DFT results

optB88-vdW//r²SCAN+rVV10 gives the reaction MoO2Cl2 → MoO2Cl* + Cl* at a full inhibitor layer of acetic acid (bound by AcOH → C2H3O2* + ½ H2; 7.6 per nm²), less one molecule per cell, on clean (0001) facet of Ru (A = 1.57 nm² per cell) (remark: not checked against measurements) a reaction energy from the separated reactants to the adsorbed products of -0.49 eV.